When the reaction ZnEt2 → ZnEt* + Et* (dissociative adsorption) on O(2×2)/Ru(0001) (θ = 0.25 ML, hcp hollow) (A = 1.01 nm² per surface cell) is calculated with rev-vdW-DF2//r2SCAN+rVV10 (remark: not checked against measurements), the ΔE_rxn from the separated reactants to the product is -1.85 eV and the E_rxn at the most stable site found (product vs. separated reactants) is -1.84 eV.